Calculated properties

Compound & Symmetry & Case & Functional & Remark & Result \\
\hline
LiMg$_2$GaTe$_4$ & I-42m & - & DFT-r2SCAN & - & magnetic moment 0.00 μB per atom \\
CuBe3AlTe5 & P1 & temperature: 300 & r2SCAN+rVV10 & - & lattice thermal conductivity in its best direction at 300 K by the Boltzmann equation in r2SCAN 18.36 W/(m K); mean lattice thermal conductivity with one isotope of each element at 300 K by the Boltzmann equation in r2SCAN 18.97 W/(m K); share of the heat-carrying phonons' scattering that is by four-phonon collisions at 300 K by the Boltzmann equation in r2SCAN 8.3 %; free path beyond which half of the heat is carried at 300 K by the Boltzmann equation in r2SCAN 209.3 nm; lattice thermal conductivity along a at 300 K by the Boltzmann equation in r2SCAN 18.05 W/(m K); lattice thermal conductivity along b at 300 K by the Boltzmann equation in r2SCAN 18.09 W/(m K) \\
chalcopyrite CdSnAs2 & I-42d & temperature: 300 & DFT-r2SCAN & - & share of the heat-carrying phonons' scattering that is by four-phonon collisions at 300 K by the Boltzmann equation in r2SCAN 19.1 %; free path beyond which half of the heat is carried at 300 K by the Boltzmann equation in r2SCAN 255.7 nm; rise in the lattice thermal conductivity in r2SCAN at 300 K with one isotope of each element 1.2 % \\
HfTaMoTc & F-43m & spin-orbit: if heavy & the Boltzmann equation for a metal (on r2SCAN's electron-phonon coupling, with PBEsol's spin-orbit correction) & - & phonon-limited resistivity at 300 K 7.22 μΩ cm; phonon-limited resistivity at 300 K along the best direction in r2SCAN, with any correction for spin-orbit coupling 7.22 μΩ cm; ratio of the highest to the lowest resistivity by direction in r2SCAN, with any correction for spin-orbit coupling 1.00; mean free path of electrons at 300 K in r2SCAN, with any correction for spin-orbit coupling 10.3 nm; Drude lifetime of the electrons at 300 K in r2SCAN, with any correction for spin-orbit coupling 12.7 fs; resistivity at 300 K of a square wire 8 nm wide in r2SCAN, with any correction for spin-orbit coupling 16.4 μΩ cm \\
YAlS$_3$ & Pnma & - & r2SCAN+rVV10 & - & magnetic moment 0.00 μB per atom \\
Rb$_2$WO$_3$(TeO$_3$) & P-43m & (1 1 0) surface plane & DFT-r2SCAN & - & surface energy 0.56 J/m² \\
LiTiRhSi & F-43m & temperature: 900, bands: hse06, carriers: holes, doping: 19 & phonons at Γ and the response to a field (r2SCAN) & - & static permittivity, as AMSET was given it 29.4; polar phonon's effective energy 39 meV \\
Cs$_2$Sc(HPO$_3$)$_2$Cl & P-3 & - & DFT-r2SCAN & - & volume 18.5 Å³ per atom \\
Ge$_4$W$_3$N$_9$ & P-6m2 & - & DFT-r2SCAN & - & formation energy -0.32 eV per atom \\
Si2O(O2)3 & R-3m & (11-20) surface & DFT-r2SCAN & - & surface energy 0.72 J/m² \\
SmAcBe$_2$O$_5$ & Cc & - & DFT-r2SCAN & without LO-TO splitting & highest zone-center phonon 878 cm⁻¹ \\
CaSnSe$_2$ & I4$_1$/amd & - & r2SCANh & - & formation energy -1.36 eV per atom \\